Calculated properties

We ran r²SCAN+rVV10 on trigonal lithium praseodymium antimonide (Li₂PrSb₂) in P3̄m1 and found that its volume is 27.0 Å³/atom.